Crystal  Symmetry  System  Theory  Result
NaLiCa4Sb2O2  P2/m  -  HSE06 with spin-orbit coupling where it matters, over all directions  electron effective mass 0.33 electron masses
YScSi2O4N2  C2/c  temperature: 300  DFT-r2SCAN  lattice thermal conductivity along c at 300 K by the Boltzmann equation in r2SCAN 12.52 W/(m K)